InGa4Al3P8 in P-42m, no. 111, substitutional antimony on the phosphorus site (next to 1 Al, 2 Ga and 1 In), 1 in 16; r2SCAN; substitution energy E_sub: 1.2 eV